DFT results

- Ti2ZnIn (space group P4/mmm): GGA-PBEsol theoretical band gap 0.00 eV
- monoclinic rubidium ozonide (space group No. 14): HSE theoretical band gap 3.27 eV
- rhombohedral palladium platinum aluminum silicide (Pd3PtAl3Si) (space group No. 146): r²SCAN theoretical band gap 0.00 eV
- CaCN2 (space group R-3m): HSE theoretical band gap 4.82 eV
- trigonal bismuth gallium telluride (Bi2Ga2Te5) (space group No. 164): r2SCAN+rVV10 theoretical band gap 0.00 eV
- tetragonal platinum thallium arsenide (Pt3TlAs) (space group No. 99): r²SCAN theoretical band gap 0.00 eV
- monoclinic strontium neodymium oxide (Sr3Nd4O9) (space group No. 9): HSE (remark: 4f levels left out) theoretical band gap 5.40 eV
- tetragonal calcium gallium telluride (CaGa2Te4) (space group No. 97): DD-r2SCANH with spin-orbit coupling theoretical band gap 0.82 eV
- monoclinic NaCu4O(PO4)2Cl (space group No. 14): r2SCAN+U theoretical band gap 2.00 eV
- SrPbGeO5 (space group C2/c): HSE theoretical band gap 2.82 eV
- Cd2ZnS3 (space group Cmc21): HSE theoretical band gap 2.54 eV
- rhombohedral dysprosium copper sulfide (DyCu3S3) (space group No. 148): HSE (remark: 4f levels left out) theoretical band gap 2.19 eV [measured: DyCu3S3 (trigonal, P-3): band gap = 1.6 eV (conductivity)]
- monoclinic Tm(SeO3)F (space group No. 14): HSE (remark: 4f levels left out) theoretical band gap 5.83 eV
- tetragonal zinc antimonide (ZnSb2) (space group No. 98): HSE theoretical band gap 0.00 eV
- rhombohedral lanthanum indium sulfide (La3InS6) (space group No. 148): DD-RSH-CAM with spin-orbit coupling theoretical band gap 3.31 eV
- orthorhombic yttrium titanium oxide (Y2Ti3O9) (space group No. 62): DD-r2SCANH with spin-orbit coupling theoretical band gap 4.28 eV
- monoclinic magnesium mercury selenide (Mg2HgSe3) (space group No. 9): r²SCAN theoretical band gap 1.73 eV
- tetragonal scandium niobium carbide (ScNb4C4) (space group No. 87): r²SCAN theoretical band gap 0.00 eV
- LaPtAl4 (space group Pmma): r²SCAN theoretical band gap 0.00 eV
- orthorhombic barium titanium oxide (Ba3Ti2O7) (space group No. 42): DD-r2SCANH with spin-orbit coupling theoretical band gap 4.55 eV
- hexagonal antiperovskite Ba3BiN: HSE theoretical band gap 1.47 eV
- orthorhombic Cu2MgSiSeS3 (space group No. 31): HSE theoretical band gap 2.73 eV
- triclinic gold thorium fluoride (Au2ThF8) (space group No. 2): HSE theoretical band gap 3.18 eV
- cubic lanthanum hexaboride (space group No. 221): r²SCAN theoretical band gap 0.00 eV